Simulation summary

compound & symmetry & system & theory & result \\
\hline
Pb$_4$S$_2$SeTe & Cmmm & - & PBEsol & distance from selenium to the furthest atom in its first coordination sphere 2.991 Å \\
SnHgSeTe & Pmm2 & uniaxial [010] strain of +1.5% & r2SCAN & distance from selenium to the furthest atom in its first coordination sphere 2.928 Å; ⟨ε$_⊥$⟩ -0.573 % \\
GeSc$_2$Se$_2$Te$_2$ & Imm2 & uniaxial [001] strain of -3.6% & PBE & distance from selenium to the furthest atom in its first coordination sphere 2.907 Å; ⟨ε$_⊥$⟩ 0.403 % \\
SeS2 & C2 & +1% biaxial strain in the (010) plane & PBE+D3(BJ) & distance from selenium to the furthest atom in its first coordination sphere 2.418 Å; out-of-plane strain normal to (010) -1.248 % \\
Pb4SSeTe2 & Pmm2 & +0.8% biaxial strain in the (010) plane & r2SCAN & distance from selenium to the furthest atom in its first coordination sphere 3.177 Å \\
W$_3$ZrSe$_8$ & Pmm2 & - & PBE+D3(BJ) & distance from selenium to the furthest atom in its first coordination sphere 2.679 Å \\
InGaSeTe & Cm & (100) in-plane biaxial strain of +1.5% & PBE+D3(BJ) & distance from selenium to the furthest atom in its first coordination sphere 2.668 Å; out-of-plane strain normal to (100) -1.196 % \\
Ta3VSe10 & Amm2 & at 0.5 GPa & r2SCAN & distance from selenium to the furthest atom in its first coordination sphere 2.613 Å; relative volume change -1.589 % \\
Mo4SeTe7 & Pm & -1.6% biaxial strain in the (001) plane & rev-vdW-DF2 & distance from selenium to the furthest atom in its first coordination sphere 2.555 Å; out-of-plane strain normal to (001) 0.848 % \\
TaW₂ReSe₈ & Pmm2 & - & PBE+D3(BJ) & distance from selenium to the furthest atom in its first coordination sphere 2.567 Å \\
ReSSe & P-1 & (001) in-plane biaxial strain of +2% & PBE+D3(BJ) & distance from selenium to the furthest atom in its first coordination sphere 2.649 Å; out-of-plane strain normal to (001) -2.179 % \\
SnGeSeTe & Pmc2$_1$ & - & r2SCAN+rVV10 & distance from selenium to the furthest atom in its first coordination sphere 2.783 Å \\
Nb$_2$W$_2$SSe$_7$ & Pm & (001) in-plane biaxial strain of -2% & PBE+D3(BJ) & distance from selenium to the furthest atom in its first coordination sphere 2.583 Å; out-of-plane strain normal to (001) 0.638 % \\
parkerite-type Pd$_3$Bi$_2$Se$_2$ & - & (100) in-plane biaxial strain of +2% & PBE & distance from selenium to the furthest atom in its first coordination sphere 2.489 Å; out-of-plane strain normal to (100) -2.248 % \\
GeCSe$_4$ & C2/m & - & PBEsol & distance from selenium to the furthest atom in its first coordination sphere 2.607 Å \\
Mo$_3$WSe$_8$ & Imm2 & (010) in-plane biaxial strain of +1.2% & PBE+D3(BJ) & distance from selenium to the furthest atom in its first coordination sphere 2.542 Å; out-of-plane strain normal to (010) -0.467 % \\
HgGeSe$_2$ & Pmn2$_1$ & (001) in-plane biaxial strain of -1.2% & PBEsol & distance from selenium to the furthest atom in its first coordination sphere 3.108 Å; out-of-plane strain normal to (001) 0.575 % \\
SnSeS & P1 & - & PBE+D3(BJ) & distance from selenium to the furthest atom in its first coordination sphere 2.734 Å \\
Tl$_2$BiSbSe$_4$ & C2/m & (010) in-plane biaxial strain of -2% & PBEsol & distance from selenium to the furthest atom in its first coordination sphere 3.168 Å; out-of-plane strain normal to (010) 1.451 % \\
Hf$_3$ZrSe$_8$ & P2/m & (100) in-plane biaxial strain of -0.75% & PBE+D3(BJ) & distance from selenium to the furthest atom in its first coordination sphere 2.678 Å; out-of-plane strain normal to (100) 0.284 % \\
Cd5S4Se & Cm & +1% biaxial strain in the (010) plane & r2SCAN & distance from selenium to the furthest atom in its first coordination sphere 2.661 Å; out-of-plane strain normal to (010) -1.009 % \\
Bi3SbSeTe5 & Cm & +1% biaxial strain in the (100) plane & PBE+D3(BJ) & distance from selenium to the furthest atom in its first coordination sphere 2.918 Å; out-of-plane strain normal to (100) -1.084 % \\
Cd4SSe2Te & Pm & -2% biaxial strain in the (001) plane & r2SCAN & distance from selenium to the furthest atom in its first coordination sphere 2.692 Å; out-of-plane strain normal to (001) 2.234 % \\
TeSe$_5$ & C2 & - & PBE & distance from selenium to the furthest atom in its first coordination sphere 2.635 Å \\
α-Bi$_2$SeO$_5$ & - & (001) in-plane biaxial strain of -0.8% & PBE+D3(BJ) & distance from selenium to the furthest atom in its first coordination sphere 1.747 Å; out-of-plane strain normal to (001) 0.453 % \\
W$_3$MoSe$_8$ & Pmm2 & (010) in-plane biaxial strain of -0.75% & PBE+D3(BJ) & distance from selenium to the furthest atom in its first coordination sphere 2.530 Å; out-of-plane strain normal to (010) 0.297 % \\
Ge4SSe3 & Pm & -1% uniaxial strain along [001] & rev-vdW-DF2 & distance from selenium to the furthest atom in its first coordination sphere 2.603 Å; ⟨ε$_⊥$⟩ 0.170 % \\
ZrTiS$_2$Se$_2$ & Pm & (100) in-plane biaxial strain of +1.2% & PBE+D3(BJ) & distance from selenium to the furthest atom in its first coordination sphere 2.686 Å; out-of-plane strain normal to (100) -0.602 % \\
NbW$_3$S$_7$Se & Pm & uniaxial [100] strain of +2% & PBE+D3(BJ) & distance from selenium to the furthest atom in its first coordination sphere 2.553 Å; ⟨ε$_⊥$⟩ -0.303 % \\
SnGe3Se2S2 & Pm & +3% biaxial strain in the (001) plane & rev-vdW-DF2 & distance from selenium to the furthest atom in its first coordination sphere 3.399 Å; out-of-plane strain normal to (001) -1.485 % \\
NbW$_2$MoSe$_8$ & Imm2 & - & PBE+D3(BJ) & distance from selenium to the furthest atom in its first coordination sphere 2.572 Å \\
PbSnSSe & Pmm2 & - & PBEsol & distance from selenium to the furthest atom in its first coordination sphere 3.016 Å \\